Simulation summary

an isolated pair of neutral Be and I atoms (lowest electronic state found, relative to the separate atoms) was studied in scalar-relativistic ωB97M-V (remark: not checked against measurements), where its interaction energy (1 Å apart) equals 51.26 eV, its interaction energy (1.1 Å apart) equals 34.87 eV, its interaction energy (1.2 Å apart) equals 23.27 eV, its interaction energy (1.3 Å apart) equals 14.95 eV, its interaction energy (1.4 Å apart) equals 9.032 eV and its interaction energy (1.5 Å apart) equals 4.895 eV.
Within scalar-relativistic r2SCAN, the palladium–platinum neutral-atom pair in isolation (lowest state found, E(AB) − E(A) − E(B)) (remark: not checked against measurements) is found to have an interaction energy (0.9 Å apart) of 431.3 eV and an interaction energy (1 Å apart) of 263.5 eV.
Within scalar-relativistic PBE0, the iodine–tantalum neutral-atom pair in isolation (lowest state found, E(AB) − E(A) − E(B)) (remark: not checked against measurements) is found to have an interaction energy (0.9 Å apart) of 471.2 eV and an interaction energy (1 Å apart) of 302.8 eV.
the potassium–lanthanum neutral-atom pair in isolation (lowest state found, E(AB) − E(A) − E(B)) was studied in scalar-relativistic r2SCAN (remark: not checked against measurements), where its interaction energy (0.25 Å apart) equals 10888.3 eV, its interaction energy (0.3 Å apart) equals 7017.3 eV, its interaction energy (0.35 Å apart) equals 4732.6 eV, its interaction energy (0.4 Å apart) equals 3330.7 eV, its interaction energy (0.45 Å apart) equals 2429.3 eV and its interaction energy (0.5 Å apart) equals 1807.7 eV.
Within scalar-relativistic r2SCAN, an isolated pair of neutral Si and Ti atoms (lowest electronic state found, relative to the separate atoms) (remark: not checked against measurements) is found to have an interaction energy (0.15 Å apart) of 10702.2 eV, an interaction energy (0.2 Å apart) of 6123.7 eV, an interaction energy (0.25 Å apart) of 3880.1 eV, an interaction energy (0.3 Å apart) of 2662.0 eV, an interaction energy (0.35 Å apart) of 1827.6 eV and an interaction energy (0.4 Å apart) of 1279.5 eV.
an isolated pair of neutral Mg and Ta atoms (lowest electronic state found, relative to the separate atoms) was studied in scalar-relativistic CCSD(T) (remark: not checked against measurements), where its interaction energy (0.25 Å apart) equals 8332.9 eV, its interaction energy (0.3 Å apart) equals 5290.3 eV, its interaction energy (0.35 Å apart) equals 3515.4 eV, its interaction energy (0.4 Å apart) equals 2437.4 eV, its interaction energy (0.45 Å apart) equals 1741.5 eV and its interaction energy (0.5 Å apart) equals 1264.9 eV.
Within scalar-relativistic Hartree-Fock, the magnesium–ruthenium neutral-atom pair in isolation (lowest state found, E(AB) − E(A) − E(B)) (remark: not checked against measurements) is found to have an interaction energy (1.1 Å apart) of 61.87 eV, an interaction energy (1.2 Å apart) of 40.74 eV, an interaction energy (1.3 Å apart) of 27.55 eV, an interaction energy (1.4 Å apart) of 18.52 eV, an interaction energy (1.5 Å apart) of 12.67 eV and an interaction energy (1.6 Å apart) of 8.855 eV.
the niobium–osmium neutral-atom pair in isolation (lowest state found, E(AB) − E(A) − E(B)) was studied in scalar-relativistic Hartree-Fock (remark: not checked against measurements), where its interaction energy (0.8 Å apart) equals 641.3 eV, its interaction energy (0.9 Å apart) equals 380.7 eV and its interaction energy (1 Å apart) equals 227.9 eV.